Computed values

1. wurtzite GaN [P63mc], Si on Ga's site next to a vacancy of Ga, charge +1, spin 3/2, about C1 symmetry, nucleus: Ga with 4 N at 1.92 to 1.98 Å, 5.16 Å from the atom with the most spin: HSE06 hybrid DFT (remark: a state with opposed spins is lower; the ground state is unsure; the isotropic part lacks core polarization) ⁶⁹Ga A-tensor eigenvalue of least magnitude -37.2 MHz, middle principal value of A(⁶⁹Ga) by magnitude -37.7 MHz, largest-magnitude principal value of the ⁶⁹Ga hyperfine tensor -38.6 MHz